First-principles data

At the r2SCAN+rVV10 level, Ta3AsTe3 in P6_3/m shows a modulus of elasticity in shear of 55 GPa and a Young modulus of 136 GPa.